DFT results

formula	space group	theory	result
Pt9Zn2Sn	P4/mmm	DFT (r2SCAN)	reflectance at a wavelength of 450 nm 62 %; reflectance at a wavelength of 550 nm 67 %; reflectance at a wavelength of 633 nm 63 %; reflectance at a wavelength of 650 nm 62 %
CsHgScI<sub>6</sub>	C2	r2SCAN+rVV10	calculated minimum direct band gap with spin-orbit coupling 1.88 eV
Sr<sub>2</sub>UO<sub>5</sub>	P2<sub>1</sub>/c	DFT (r2SCAN)	E(VB) − E(VB−1) 0.00 eV
TlPuCl<sub>6</sub>	R-3	r2SCAN+rVV10 shifted to the HSE06 gap	ordinary index n<sub>o</sub> at 589 nm (E ⊥ c) 2.06; index of refraction for c-polarized light (589 nm) 2.13